DFT results

| Formula | Symmetry | System | Method | Remark | Result |
|---|---|---|---|---|---|
| MgNiSn2O6 | R3 | - | MS0 | - | calculated electronic band gap 1.98 eV |
| CoIr3 | Pm-3m | - | r2SCAN | - | volume per atom 13.4 Å³/atom |
| Al2OSr6 | Fm-3m | - | MACE-MPA-0 (machine-learned potential) | - | formation energy from the elements -0.64 eV/atom |
| MgSSe4Zn4 | R3m | - | PET-OMat-S (machine-learned potential) | - | formation energy from the elements -0.82 eV/atom |
| NbNi2Al3 | P4/mmm | - | PBEsol+DMFT | - | largest lasting magnetic moment of any d shell in the paramagnetic regime 0.060 Bohr magnetons; largest equal-time local magnetic moment of any d shell 1.715 Bohr magnetons; quasiparticle mass renormalization 1.134 |
| BaFGaO4Sr2 | I4/mcm | - | HSE06 | - | formation energy from the elements -2.89 eV/atom |
| Na3O4Pu | Fmmm | +2.4% (001) biaxial strain | PET-OMat-S (machine-learned potential) | without LO-TO splitting | ω_max(Γ) 590 1/cm |
| CaRhFeAsP | Imm2 | +2.25% shear strain between [010] and [001] | PBEsol | doubtful: it relaxed to a cell whose proportions differ from the given one's by over 8% | density of states within about 0.2 eV of the Fermi energy 0.487 states/eV per atom; E_strain 1.518 meV/atom; tangential stress 1.412 GPa |
| CuFe2Ni2Ru | C2 | uud spin arrangement | HSE06 | - | calculated electronic band gap 0.00 eV |
| ZnCoO2 | Pmmm | - | rigid-ion Morse (force field) | doubtful | G_H 102.8 GPa; Hill-averaged Young's modulus 257.3 GPa; Γ-point frequency of the computational cell's topmost phonon branch 706.4 1/cm; Poisson's ratio from the Hill-averaged bulk and shear moduli 0.252; polycrystalline longitudinal sound velocity 6.662 km/s; v_t (polycrystal) 3.836 km/s |
| CN3Ti2V2 | Cmmm | - | PET-OMat-S (machine-learned potential) | - | formation energy from the elements -1.25 eV/atom |
| LaNaO6Ti2 | P4/mmm | external pressure of 5 GPa | PBEsol | - | volume per atom 11.3 Å³/atom |
| Co3FeNi3 | Cm | - | PBEsol | - | density of states within about 0.2 eV of the Fermi energy 1.093 states/eV per atom; near-E_F spin polarization -70.55 %; largest single-site spin moment (m_max) 2.552 Bohr magnetons |
| Al2Ba2OP2 | I4/mmm | - | PBEsol | - | formation energy from the elements -1.20 eV/atom |
| AgIn2NaTe4 | I-42m | - | PET-OMat-S (machine-learned potential) | - | volume per atom 37.1 Å³/atom |
| BiLuO2 | R-3m | - | r2SCAN | - | cell length a 3.435 Å; c 20.72 Å; calculated density 9.786 g/cm3; mean nearest-neighbor separation 2.285 Å; smallest first-neighbour distance of oxygen 2.250 Å; maximum distance from O to its first-shell neighbors 2.390 Å |
| Mo3Se7TeV | P3m1 | - | r2SCAN+D3(BJ) | - | volume per atom 21.0 Å³/atom |
| Mo4SSe3Te4 | Cm | [010]–[100] shear strain: +2.4% | LDA | - | electron band mass 0.56 m0 |
| C4H7BrINS2 | Cc | external pressure of 6 GPa | HSE06+D3(BJ) | - | calculated lowest direct bandgap 3.424 eV |
| As5Hf2PY4 | Cm | -2.4% axial strain in the [010] direction | r2SCAN | - | maximum distance from Y to its first-shell neighbors 2.895 Å; average lateral strain 0.626 % |
| La4CoAg2 | C2/m | at 6 GPa | r2SCAN+SOC | - | density of states within about 0.2 eV of the Fermi energy 0.867 states/eV per atom |
| B5BiP2Sb2 | R3m | - | r2SCAN | - | formation energy from the elements 0.28 eV/atom |
| AlCo3Ag | R3m | - | BEEF-vdW | - | density of states within about 0.2 eV of the Fermi energy 0.944 states/eV per atom; near-E_F spin polarization -60.38 %; largest single-site spin moment (m_max) 1.802 Bohr magnetons |
| CrPt6W | P-6m2 | - | HSE06 | - | magnetic moment 0.51 μB per atom |